Calculated properties

Compound; Space group; Case; Method; Average volume per atom [Å^3/atom]
NiMnO3; P-1; -; r²SCAN; 10
V3CrRu6Zn2; P-3m1; -; r²SCAN; 13
MoRuAu2O6; P3; -; r2SCAN+U; 13
Pd3B2; Pmn21; spin polarization neglected; r²SCAN; 12
LiZnScN2; P3m1; -; r²SCAN; 10
CeCsSiSe4; P212121; -; r2SCAN+rVV10; 31
MnFe3O10P2; C2; -; r2SCAN+U; 11
MnFr4Cl6; P4/m; -; r2SCAN+U+rVV10; 33